{"formula": "silicon (100)-(2×1) surface with one OH group and one hydrogen atom per dimer and the groups lined up on one side of the row", "case": "gain peak (mostly the Si-H stretch of SiH bonded to three Si) in the infrared difference spectrum (after less before, reacting groups only, field normal to the surface, 20 cm-1 line width) of the step O-H* + MoO2Cl2 → O-MoO2Cl* + HCl, cell covering 1.2 square nanometres", "xc": "r2SCAN+rVV10", "remark": "not checked against measurements; this method's intensities are noisy on Si and Ge, and weak ones by twofold or more; the product may have lower forms", "IR intensity increase ΔI per cell, as one line of the same peak height [km/mol]": 20}
{"formula": "amorphous SiO2 with 4.1 OH/nm²", "case": "gain peak (mostly the C-C stretch of CH3 bonded to C) in the infrared difference spectrum (after less before, reacting groups only, field normal to the surface, 20 cm-1 line width) of the step O-H* + Hf(NEtMe)4 → O-Hf(NEtMe)3* + HNEtMe, cell covering 1.5 square nanometres", "xc": "r2SCAN+rVV10", "remark": "not checked against measurements; one small patch, and a learned potential made the glass; the product may have lower forms", "IR intensity increase ΔI per cell, as one line of the same peak height [km/mol]": 28}